Relaxed structures from a DFT study of Ni on In's site at the P core of the 90° Shockley partial in InP (F-43m)

They can include metastable forms and reference structures, such as a clean host or a free molecule. Learned potentials proposed many of the starting structures, and made any amorphous part.

The defect in the dipole's cell (In287NiP288, charge -1, net moment 2 μB), relaxed in r2SCAN:
576
Lattice="20.4103 -20.5032 0.021 22.9027 20.5032 -0.0398 0 0 16.707" pbc="T T T"
P 11.418 -10.671 0.022
P 21.145 -7.26 0.002
P 28.306 -7.266 0.001
In 8.95 -6.367 0.016
In 23.558 -6.396 -0.002
In 30.708 -6.426 0.013
P 30.782 -3.867 0.017
P 8.85 -3.812 0.015
In 3.954 -2.98 0.005
In 18.938 -2.984 -0.002
P 19.37 -0.449 -0.008
In 1.1 0.425 0.001
In 8.183 0.407 0.034
P 36.873 2.939 -0.006
P 22.075 2.99 -0.01
In 17.377 3.906 -0.005
In 24.494 3.863 -0.012
P 31.886 6.348 0.036
P 24.601 6.42 -0.006
P 17.438 6.45 0.002
In 34.306 7.246 -0.008
In 19.831 7.285 -0.006
In 27.023 7.263 0
P 12.642 9.799 -0.021
P 19.837 9.835 0
P 27.053 9.826 -0.006
In 15.022 10.672 0.009
In 22.232 10.695 -0.012
In 29.473 10.682 0.007
P 14.968 13.225 0.038
P 29.439 13.245 -0.016
P 22.176 13.253 -0.019
In 17.364 14.038 -0.017
In 24.58 14.105 -0.024
P 3.527 -0.441 0.065
In 31.871 3.762 0.104
In 33.208 -3.106 0.185
In 14.548 0.595 0.196
P 33.931 -0.626 0.88
In 12.056 0.597 1.461
P 35.998 -0.63 1.738
P 12.757 -3.718 1.929
In 12.675 -6.297 2.03
P 30.052 -0.502 2.013
In 25.4 0.44 1.991
In 40.838 0.444 2.037
P 11.426 3.04 2.011
In 6.753 3.895 2.031
In 13.787 3.946 2.045
In 9.065 7.282 2.028
P 20.804 16.645 2.039
In 23.197 17.507 2.041
P 22.833 20.056 2.045
P 17.619 -17.509 2.088
In 20.029 -16.65 2.094
P 19.911 -14.095 2.092
P 27.081 -14.062 2.066
In 15.028 -13.267 2.098
In 22.318 -13.241 2.09
P 15.038 -10.686 2.093
P 22.287 -10.684 2.088
P 29.447 -10.681 2.076
In 31.857 -9.894 2.085
In 10.216 -9.765 2.115
In 17.466 -9.823 2.094
In 24.687 -9.821 2.088
P 31.842 -7.361 2.089
P 17.522 -7.256 2.099
P 24.724 -7.266 2.087
P 10.232 -7.177 2.102
In 19.951 -6.403 2.092
In 27.127 -6.422 2.084
P 27.235 -3.864 2.081
P 5.215 -3.817 2.106
P 20.112 -3.842 2.096
In 36.494 -3.148 2.091
In 22.542 -2.969 2.077
In 29.637 -3.046 2.099
In 7.641 -2.915 2.14
In 15.287 -2.926 2.06
P 15.91 -0.439 2.117
P 22.956 -0.427 2.059
In 4.778 0.429 2.13
In 18.284 0.429 2.108
P 4.389 2.976 2.07
P 18.508 2.987 2.083
P 25.713 2.99 2.064
In 35.539 3.716 2.08
In 28.171 3.817 2.072
In 20.902 3.855 2.084
P 35.507 6.317 2.069
P 21.005 6.412 2.085
P 28.246 6.388 2.082
P 13.838 6.48 2.078
In 30.681 7.231 2.13
In 16.238 7.283 2.084
In 23.405 7.28 2.084
P 16.228 9.831 2.094
P 23.434 9.84 2.08
P 30.708 9.816 2.095
In 18.624 10.67 2.085
In 25.845 10.697 2.081
P 18.568 13.222 2.079
P 25.807 13.26 2.07
In 20.954 14.09 2.068
In 28.225 14.126 2.076
In 34.221 -6.525 2.205
P 33.034 2.875 2.249
P 7.233 -0.376 2.252
P 34.14 -3.99 2.367
In 32.365 0.395 2.639
P 12.321 -0.417 3.853
In 28.84 0.423 4.045
In 37.069 0.42 3.985
In 11.645 -2.882 4.088
P 26.452 -0.44 4.135
P 39.555 -0.439 4.055
In 1.127 0.431 4.15
P 14.923 2.976 4.119
P 7.874 3.103 4.141
In 39.282 3.835 4.13
In 10.265 3.939 4.111
P 10.255 6.48 4.119
P 24.417 16.649 4.137
In 19.619 17.522 4.129
P 21.224 -17.52 4.18
In 23.625 -16.662 4.183
P 16.274 -14.106 4.18
P 23.505 -14.107 4.179
In 25.901 -13.251 4.172
In 18.695 -13.248 4.179
P 11.422 -10.68 4.195
P 18.678 -10.687 4.178
P 25.854 -10.7 4.175
In 28.252 -9.871 4.169
In 13.836 -9.767 4.173
In 21.092 -9.831 4.177
P 21.144 -7.272 4.176
P 28.249 -7.331 4.175
P 13.864 -7.182 4.152
In 30.664 -6.595 4.186
In 16.317 -6.363 4.183
In 23.551 -6.403 4.173
In 9.03 -6.237 4.193
P 30.641 -4.073 4.179
P 37.684 -3.904 4.198
P 16.442 -3.8 4.191
P 23.695 -3.847 4.171
P 9.064 -3.631 4.198
In 3.923 -2.993 4.182
In 18.914 -2.964 4.181
In 26.103 -2.988 4.168
P 3.532 -0.449 4.174
P 19.37 -0.431 4.236
In 14.718 0.404 4.193
In 21.802 0.435 4.179
P 29.36 2.945 4.188
P 22.091 2.988 4.166
P 36.845 2.967 4.151
In 17.31 3.841 4.16
In 24.511 3.854 4.157
P 31.882 6.345 4.244
P 17.401 6.402 4.173
P 24.618 6.418 4.165
In 34.31 7.233 4.165
In 12.652 7.291 4.167
In 19.798 7.255 4.169
In 27.038 7.277 4.167
P 12.638 9.828 4.172
P 19.818 9.811 4.17
P 27.08 9.848 4.164
In 15.044 10.623 4.204
In 22.214 10.68 4.167
In 29.503 10.728 4.175
P 22.163 13.238 4.157
P 29.508 13.311 4.158
In 17.383 14.045 4.181
In 24.566 14.094 4.154
In 31.856 3.762 4.335
P 15.015 13.16 4.251
In 8.358 0.585 4.381
In 32.931 -3.134 4.483
P 32.259 -0.641 5.125
In 10.845 0.588 5.651
P 30.183 -0.635 5.956
P 36.12 -0.509 6.135
In 40.809 0.429 6.144
P 11.43 3.037 6.175
In 20.891 3.842 6.248
In 13.821 3.86 6.222
P 13.833 6.416 6.238
In 9.066 7.277 6.221
In 23.402 7.268 6.25
P 25.797 13.242 6.24
In 20.96 14.096 6.245
In 28.212 14.104 6.238
P 20.81 16.654 6.229
In 23.202 17.52 6.227
P 22.842 20.072 6.192
P 17.595 -17.519 6.262
In 20.013 -16.663 6.267
P 19.901 -14.105 6.27
P 27.081 -14.067 6.274
In 22.31 -13.251 6.269
In 15.07 -13.225 6.269
P 15.054 -10.657 6.257
P 22.278 -10.692 6.268
P 29.449 -10.681 6.261
In 31.854 -9.875 6.289
In 10.218 -9.768 6.282
In 17.482 -9.814 6.265
In 24.678 -9.828 6.261
P 17.535 -7.254 6.258
P 24.711 -7.275 6.265
P 31.843 -7.338 6.3
P 10.232 -7.18 6.278
In 19.961 -6.402 6.264
In 27.116 -6.449 6.269
In 12.673 -6.299 6.264
P 27.201 -3.896 6.269
P 5.193 -3.846 6.26
P 20.121 -3.846 6.26
P 12.745 -3.714 6.269
In 29.6 -3.131 6.261
In 36.49 -3.061 6.281
In 22.55 -2.977 6.269
In 7.607 -2.922 6.263
In 15.254 -2.911 6.3
P 6.989 -0.434 6.315
P 22.964 -0.437 6.267
In 4.619 0.423 6.296
In 18.126 0.436 6.308
In 25.373 0.455 6.256
P 4.38 2.981 6.257
P 18.483 2.983 6.253
P 25.696 3.002 6.258
In 35.634 3.835 6.283
In 6.755 3.886 6.257
In 28.137 3.85 6.252
P 20.997 6.403 6.255
P 28.235 6.412 6.265
P 35.556 6.399 6.256
In 16.225 7.255 6.268
In 30.669 7.256 6.312
P 16.232 9.804 6.295
P 23.429 9.829 6.252
P 30.703 9.833 6.272
In 18.626 10.652 6.262
In 25.841 10.682 6.251
P 18.583 13.202 6.261
In 34.234 -6.525 6.363
P 15.664 -0.374 6.416
P 33.218 2.928 6.436
P 34.173 -3.986 6.505
In 33.84 0.445 6.835
P 10.573 -0.436 8.028
In 29.156 0.425 8.211
In 37.352 0.392 8.172
In 25.894 -13.201 8.347
P 25.874 -10.652 8.35
In 28.28 -9.816 8.347
P 13.897 -7.23 8.328
P 16.491 -3.84 8.346
In 11.27 -2.904 8.26
P 39.741 -0.456 8.279
P 19.37 -0.448 8.346
P 26.662 -0.432 8.269
In 21.777 0.442 8.334
P 7.932 2.982 8.323
P 22.074 2.992 8.343
P 29.398 2.971 8.318
P 15.002 3.107 8.334
In 39.284 3.848 8.326
In 10.292 3.895 8.275
In 17.376 3.906 8.348
In 24.492 3.864 8.342
P 10.253 6.442 8.302
P 24.599 6.421 8.347
In 34.306 7.246 8.349
In 12.655 7.254 8.326
In 19.83 7.285 8.347
P 12.645 9.793 8.341
P 27.051 9.826 8.346
In 22.231 10.695 8.341
P 29.438 13.246 8.337
P 22.176 13.253 8.335
In 17.378 14.03 8.345
In 24.58 14.104 8.33
P 24.445 16.661 8.313
In 19.604 17.488 8.331
P 21.215 -17.522 8.356
In 23.612 -16.659 8.361
P 16.279 -14.094 8.362
P 23.51 -14.099 8.357
In 18.7 -13.239 8.361
P 11.417 -10.671 8.376
P 18.678 -10.676 8.359
In 13.843 -9.801 8.353
In 21.095 -9.821 8.358
P 21.146 -7.26 8.358
P 28.307 -7.265 8.357
In 8.949 -6.367 8.369
In 16.338 -6.394 8.351
In 23.559 -6.395 8.358
In 30.71 -6.429 8.384
P 30.787 -3.868 8.384
P 37.655 -3.928 8.376
P 8.849 -3.812 8.367
P 23.726 -3.835 8.361
In 3.955 -2.98 8.358
In 18.938 -2.983 8.352
In 26.146 -2.964 8.37
P 3.528 -0.441 8.419
In 1.102 0.425 8.354
In 8.183 0.407 8.388
P 36.873 2.929 8.352
P 31.887 6.342 8.398
P 17.438 6.449 8.356
In 27.021 7.264 8.355
P 19.836 9.835 8.353
In 15.034 10.643 8.387
In 29.472 10.683 8.36
P 14.993 13.189 8.446
In 14.547 0.594 8.549
In 31.879 3.753 8.486
In 33.2 -3.131 8.721
P 33.935 -0.63 9.26
In 12.056 0.596 9.815
P 36.008 -0.654 10.092
P 12.755 -3.718 10.282
P 17.622 -17.508 10.443
In 20.032 -16.649 10.448
P 19.914 -14.093 10.446
P 27.083 -14.058 10.42
In 22.321 -13.239 10.445
P 15.037 -10.688 10.447
P 22.292 -10.681 10.443
P 29.452 -10.675 10.43
In 31.86 -9.882 10.443
In 17.465 -9.824 10.448
In 24.693 -9.817 10.444
P 31.851 -7.353 10.45
P 24.733 -7.262 10.443
In 19.95 -6.402 10.447
In 27.137 -6.416 10.447
In 12.674 -6.297 10.383
In 22.539 -2.967 10.437
In 15.284 -2.926 10.413
P 30.079 -0.514 10.369
P 22.96 -0.426 10.415
In 25.407 0.441 10.353
In 40.84 0.444 10.393
P 4.39 2.978 10.424
P 11.425 3.039 10.366
P 18.507 2.986 10.436
P 25.712 2.992 10.418
In 35.529 3.708 10.44
In 28.17 3.816 10.432
In 6.754 3.898 10.385
In 13.787 3.944 10.4
In 20.901 3.856 10.437
P 35.507 6.311 10.423
P 21.004 6.413 10.438
P 28.245 6.388 10.436
P 13.839 6.477 10.434
In 9.066 7.288 10.383
In 16.242 7.273 10.446
In 23.405 7.281 10.437
P 23.434 9.841 10.434
P 30.706 9.818 10.448
In 18.628 10.667 10.444
In 25.845 10.698 10.434
P 18.576 13.216 10.444
P 25.808 13.26 10.423
In 20.959 14.086 10.427
In 28.225 14.127 10.429
P 20.825 16.642 10.411
In 23.211 17.51 10.401
P 22.836 20.058 10.399
In 15.027 -13.27 10.452
In 10.215 -9.765 10.469
P 17.522 -7.256 10.453
P 10.232 -7.177 10.455
P 27.286 -3.863 10.454
P 5.217 -3.816 10.459
P 20.11 -3.841 10.451
In 36.416 -3.19 10.487
In 29.71 -3.067 10.531
In 7.642 -2.914 10.493
P 15.909 -0.439 10.471
In 4.779 0.431 10.484
In 18.283 0.429 10.461
In 30.679 7.234 10.484
P 16.238 9.816 10.468
In 34.216 -6.467 10.574
P 7.234 -0.376 10.606
P 33.04 2.828 10.617
P 34.049 -3.96 10.946
In 32.394 0.319 11.091
P 12.321 -0.418 12.207
In 37.066 0.416 12.331
In 11.644 -2.883 12.442
P 39.555 -0.436 12.407
In 28.869 0.404 12.405
P 21.229 -17.516 12.534
In 23.629 -16.655 12.536
P 16.275 -14.106 12.533
P 23.514 -14.099 12.532
In 18.696 -13.247 12.533
In 25.91 -13.235 12.525
P 11.421 -10.682 12.548
P 18.679 -10.686 12.531
P 25.876 -10.681 12.528
In 13.834 -9.768 12.526
In 21.094 -9.829 12.53
In 28.276 -9.834 12.522
P 21.146 -7.27 12.529
P 28.299 -7.289 12.528
P 13.863 -7.183 12.505
In 30.706 -6.473 12.532
In 16.315 -6.364 12.536
In 23.554 -6.401 12.526
In 9.03 -6.237 12.547
P 16.438 -3.8 12.544
P 23.703 -3.845 12.523
In 3.93 -2.991 12.537
In 18.908 -2.963 12.533
In 26.116 -2.992 12.522
P 3.534 -0.447 12.528
P 26.469 -0.443 12.489
In 1.129 0.434 12.504
In 14.718 0.402 12.547
In 21.801 0.437 12.532
P 29.361 2.938 12.541
P 14.923 2.975 12.473
P 22.09 2.989 12.519
P 36.847 2.965 12.502
P 7.875 3.105 12.495
In 17.311 3.837 12.516
In 39.282 3.834 12.484
In 10.265 3.941 12.464
In 24.509 3.855 12.51
P 17.405 6.395 12.533
P 24.617 6.42 12.518
P 10.256 6.482 12.472
In 34.308 7.231 12.517
In 12.652 7.295 12.521
In 19.8 7.253 12.525
In 27.038 7.278 12.52
P 12.638 9.83 12.527
P 19.823 9.808 12.528
P 27.079 9.849 12.517
In 22.217 10.678 12.523
In 29.502 10.73 12.528
P 22.168 13.236 12.514
P 29.508 13.313 12.511
In 17.374 14.045 12.538
In 24.569 14.094 12.509
P 24.428 16.649 12.495
In 19.611 17.525 12.483
P 30.936 -3.962 12.554
P 37.683 -3.908 12.56
P 9.064 -3.63 12.552
P 19.368 -0.431 12.589
P 31.881 6.342 12.593
In 15.04 10.639 12.562
P 15.006 13.171 12.61
In 8.359 0.587 12.735
In 31.855 3.757 12.678
Ni 32.964 -2.995 12.758
P 32.29 -0.874 13.505
In 10.845 0.589 14.004
P 30.206 -0.652 14.319
P 36.128 -0.493 14.49
In 40.807 0.43 14.497
P 11.431 3.038 14.528
P 22.841 20.074 14.545
P 17.597 -17.518 14.615
In 20.015 -16.662 14.62
P 19.903 -14.103 14.623
P 27.084 -14.063 14.627
In 15.065 -13.229 14.621
In 22.312 -13.25 14.621
P 15.052 -10.659 14.61
P 22.282 -10.691 14.62
P 29.454 -10.673 14.613
In 31.855 -9.853 14.635
In 10.218 -9.768 14.634
In 17.48 -9.815 14.617
In 24.683 -9.827 14.611
P 17.534 -7.255 14.61
P 24.717 -7.275 14.615
P 31.844 -7.322 14.64
P 10.232 -7.18 14.632
In 19.959 -6.402 14.615
In 27.123 -6.448 14.613
In 12.673 -6.299 14.617
P 27.238 -3.902 14.606
P 34.004 -3.861 14.592
P 5.196 -3.846 14.616
P 20.116 -3.847 14.61
P 12.744 -3.715 14.623
In 29.653 -3.155 14.553
In 36.385 -3.061 14.58
In 22.544 -2.977 14.613
In 7.609 -2.921 14.619
P 22.964 -0.437 14.617
In 25.376 0.455 14.601
P 4.381 2.984 14.611
P 18.485 2.981 14.609
P 25.695 3.002 14.609
In 20.892 3.841 14.603
In 28.138 3.847 14.601
In 35.621 3.823 14.63
In 6.756 3.89 14.61
In 13.821 3.861 14.576
P 13.833 6.416 14.591
P 20.999 6.402 14.611
P 28.235 6.411 14.617
P 35.552 6.391 14.607
In 9.068 7.285 14.572
In 16.225 7.257 14.622
In 23.403 7.267 14.605
P 16.233 9.806 14.645
P 23.431 9.828 14.608
P 30.702 9.835 14.623
In 18.626 10.653 14.616
In 25.843 10.682 14.605
P 18.583 13.202 14.616
P 25.799 13.242 14.595
In 20.958 14.095 14.598
In 28.214 14.104 14.593
P 20.816 16.654 14.574
In 23.205 17.522 14.579
In 34.201 -6.402 14.671
In 15.253 -2.911 14.654
P 6.989 -0.433 14.669
In 4.62 0.425 14.65
In 18.126 0.434 14.662
In 30.668 7.258 14.658
P 15.664 -0.374 14.771
P 33.206 2.908 14.772
In 33.81 0.409 15.121
P 10.573 -0.436 16.382
In 29.154 0.413 16.534
In 37.349 0.404 16.521
In 11.271 -2.903 16.615
P 39.736 -0.452 16.632
P 26.656 -0.434 16.617
In 10.293 3.898 16.627
P 21.215 -17.522 16.71
In 23.612 -16.659 16.715
P 16.279 -14.091 16.714
P 23.51 -14.099 16.71
In 18.7 -13.237 16.713
In 25.894 -13.201 16.7
P 18.678 -10.675 16.711
P 25.874 -10.653 16.703
In 13.843 -9.801 16.705
In 21.094 -9.821 16.708
In 28.279 -9.817 16.699
P 13.897 -7.23 16.681
In 16.338 -6.394 16.704
P 37.626 -3.921 16.663
P 16.491 -3.841 16.7
P 23.72 -3.836 16.7
In 26.138 -2.966 16.684
In 21.776 0.441 16.684
P 7.932 2.983 16.676
P 29.394 2.964 16.668
P 15.002 3.108 16.688
In 39.285 3.852 16.677
P 10.254 6.444 16.653
In 12.655 7.259 16.676
P 24.444 16.661 16.666
In 19.583 17.49 16.653
